Simulation summary

formula  space group  case  theory  remark  result  observed
ordered HfS<sub>0.5</sub>Se<sub>1.25</sub>Te<sub>0.25</sub>  #6  neutral point defect V<sub>Te</sub>, 48-site supercell, all Δμ = 0 relative to the elemental phases  MACE-MPA-0+D3(BJ) (machine-learned potential)  -  formation energy 2.08 eV  -
InPd<sub>4</sub>Sr  #216  point defect K<sub>Sr</sub>, with 12.5% potassium  r2SCAN  -  lattice parameter a 7.671 Å; mean dopant–neighbour distance over the 16 closest atoms 3.198 Å; change in average atomic volume -0.098 %  -
CoCu  R-3m  (10-11) surface, 4.3 Å film  PBEsol  -  average nearest-neighbor distance 2.385 Å; film thickness measured between the outermost atomic centers 3.488 Å; shortest interatomic distance d<sub>min</sub> 2.342 Å  -
ScSb<sub>3</sub>S<sub>6</sub>  #11  point defect La<sub>Sc</sub>, substitution level 1/4  LDA  -  calculated maximum gap around the Fermi energy 0.660 eV; calculated ε(lowest unoccupied) − ε(highest occupied) 0.660 eV  -
SnPtO4  Cmmm  (100) surface, 16.3 Å film  r2SCAN  -  average nearest-neighbor distance 1.995 Å; film thickness measured between the outermost atomic centers 15.69 Å; shortest interatomic distance d<sub>min</sub> 1.948 Å  -
AlIr<sub>5</sub>Mg<sub>2</sub>B<sub>2</sub>  #127  -  r2SCAN+SOC  -  density of electronic states g(E) within roughly 0.4 eV on either side of the Fermi level 0.285 states/eV per atom  -
Au<sub>3</sub>Yb<sub>7</sub>  #186  -  PBEsol  -  density of electronic states g(E) within roughly 0.4 eV on either side of the Fermi level 6.552 states/eV per atom  -
monoclinic wolframite-type WCuO<sub>4</sub>  #13  point defect Y<sub>W</sub>, substitution level 1/4  HSE06  not the ground state; doubtful  calculated maximum gap around the Fermi energy 1.215 eV  undoped WCuO4 (P-1): band gap = 2.3 eV
(010) Mo<sub>3</sub>Ta<sub>5</sub> surface  #12  film 8.0 angstroms in thickness  r2SCAN+SOC  doubtful: it includes the strain energy of another functional's geometry  surface energy γ 3.30 J m⁻²  -
(100) Ag<sub>2</sub>Cs<sub>3</sub>Cl<sub>3</sub>Br<sub>2</sub> surface  #139  film 5.1 angstroms in thickness  r2SCAN  -  surface energy γ 0.14 J m⁻²  -
(110) InNbZr<sub>2</sub> surface  #123  film 7.5 angstroms in thickness  HSE06  -  vacuum work function 4.26 eV  -
(11-20) Al<sub>3</sub>Cu<sub>3</sub>Ag surface  #160  film 6.9 angstroms in thickness  r2SCAN+SOC  -  calculated band gap 0.00 eV  -